DFT results

| compound | space group | case | theory | remark | formation energy per atom [eV atom⁻¹] |
|---|---|---|---|---|---|
| intermetallic CaNi₂Cu₄ | #139 | - | vdW-DF-cx | doubtful: it includes the strain energy of another functional's geometry | 0.0 |
| Ti₂CoNi₂Si₄ (titanium cobalt nickel silicide) | #156 | - | r²SCAN+rVV10 | - | -0.6 |
| intermetallic BaIr₂Sn₂ | #139 | - | r²SCAN | - | -0.5 |
| LaAg₃Sb₂ (lanthanum silver antimonide) | #164 | - | mBEEF | doubtful: it includes the strain energy of another functional's geometry | -0.5 |
| Pt3Ag2 | R-3m | - | r²SCAN | - | 0.0 |
| NdRu₂CP | #63 | - | PET-OMat-S (machine-learned potential) | - | -0.7 |
| InGaN₂ (indium gallium nitride) | #26 | - | HSE | - | -0.2 |
| intermetallic Ti₅VPd₃ | #42 | - | r²SCAN | - | -0.4 |
| Cu₂Sb₂S₅ | #12 | freestanding sheet, 1 layer thick | optB88-vdW | doubtful: it includes the strain energy of another functional's geometry | -0.2 |
| intermetallic TaV₃Cr₂Co₂ | #107 | - | r²SCAN | doubtful | -0.1 |
| Al₃B₂P₄As | #8 | - | LDA | doubtful: it includes the strain energy of another functional's geometry | -0.3 |
| Hf2Ni2BiSb | C2/m | - | PET-OMat-S (machine-learned potential) | doubtful: it includes the strain energy of another functional's geometry | -0.4 |
| Zr3Ti5Si4 | Pm | - | TM | doubtful: it includes the strain energy of another functional's geometry | -0.8 |
| Sc₂CuS₂Te₂O₁₄ | #2 | - | GGA-PBEsol | - | -1.9 |
| Zr6CN4O | C2 | - | MACE-MPA-0 (machine-learned potential) | - | -1.8 |
| Zn₂SnSiAs₄ | #1 | - | HSE | doubtful: it includes the strain energy of another functional's geometry | -0.2 |